First-principles data

With transition-state theory on rev-vdW-DF2//r2SCAN+rVV10, we obtain for the reaction [C4H9S]* + HfI4 → I* + [C4H9S]HfI3 at a full inhibitor layer of butanethiol (bound by BuSH → C4H9S* + ½ H2; 6.1 per nm²) on clean (110) surface of tungsten (1.48 nm² cell, gas at 10 Pa) (remark: not checked against measurements; an inhibitor lifts off the surface, over an unknown barrier; from a constrained structure, not a true saddle; with estimated vibrations) an Arrhenius parameter E_a for the rate constant from the adsorbed state at 250 °C of 4.06 eV, a log10[k(250 °C)/s⁻¹] for the adsorbed precursor state reacting of -27.0 and a log10 of the reaction probability per impingement at T = 250 °C of -42.0.
Calculations on the reaction MoF6 → MoF5* + F* on TiN(111) capped with a complete NH layer in place of the next N layer (0.93 nm² cell) with r2SCAN+rVV10 (remark: a structure isn't fully relaxed) yield a Bader atomic charge of the Ti atom taking part in the reaction, at the transition state of 2.08 e, a Bader atomic charge of the N atom taking part in the reaction, at the transition state of -1.52 e, a Bader atomic charge of the Mo atom taking part in the reaction, at the transition state of 2.55 e and a Bader atomic charge of the F atom taking part in the reaction, at the transition state of -0.69 e.
With optB88-vdW//r2SCAN+rVV10, we obtain for the reaction [C4H10O3Si]H* + Hf(NMe2)4 → [C4H10O3Si]Hf(NMe2)3* + HNMe2 (Hf(NMe2)4 = tetrakis(dimethylamido)hafnium) at a full inhibitor layer of butyltrihydroxysilane (bound by Si(nBu)(OH)3 + OH* → SiC4H11O3* + H2O; 4.2 per nm²), less one molecule per cell, on amorphous HfO2 film surface with an areal OH density of 6.7/nm² (1.19 nm² cell) (remark: not checked against measurements; one patch of a glass that a learned potential made; the reference layer relaxed to a lower form) a transition-state energy relative to the separated reactants of -1.09 eV, an activation barrier from the adsorbed state of 0.15 eV, a reaction energy from the separated reactants to the adsorbed products of -2.13 eV and a reaction energy between isolated reactants and isolated products of -1.46 eV.
Calculations on bis(cyclopentadienyl)dimethylhafnium adsorbed on a full inhibitor layer of acetic acid (bound by AcOH → C2H3O2* + ½ H2; 6.7 per nm²) on clean (111) surface of copper (1.48 nm² cell) with rev-vdW-DF2//r2SCAN+rVV10 (remark: not checked against measurements) yield a non-dissociative adsorption energy (negative if bound) of -0.38 eV.
With transition-state theory on r2SCAN+rVV10, we obtain for the reaction [C4H11O3Si]H* + HfCp(NMe2)3 → [C4H11O3Si]Hf(C5H5)(NMe2)2* + HNMe2 (HfCp(NMe2)3 = (cyclopentadienyl)tris(dimethylamido)hafnium) at a full inhibitor layer of butyltrihydroxysilane (bound by Si(nBu)(OH)3 → SiC4H11O3* + ½ H2; 5.1 per nm²) on clean (0001) surface of ruthenium (1.57 nm² cell, gas at 10 Pa) (remark: not checked against measurements; from a constrained structure, not a true saddle; with estimated vibrations) an Arrhenius parameter E_a for the rate constant from the adsorbed state at 250 °C of 3.68 eV, a log₁₀ of the Arrhenius prefactor for the surface reaction starting from the adsorbed state, in s⁻¹, at 250 °C of 8.4, a log10[k(250 °C)/s⁻¹] for the adsorbed precursor state reacting of -27.1 and a log10 of the reaction probability per impingement at T = 250 °C of -40.5.
With transition-state theory on rev-vdW-DF2//r2SCAN+rVV10, we obtain for the reaction O-[C3H9Si]* + MoCl5 → O-MoCl4* + [C3H9Si]Cl at a full inhibitor layer of (dimethylamino)trimethylsilane (bound by SiMe3(NMe2) + H* → SiC3H9* + C2H7N; 2.5 per nm²) on α-cristobalite SiO2(101) surface with a single-silanol density of 4.9 nm⁻² (1.63 nm² cell, gas at 10 Pa) (remark: not checked against measurements; a higher saddle may lie on the way; with estimated vibrations) a log10[k(400 °C)/s⁻¹] for the adsorbed precursor state reacting of -12.5.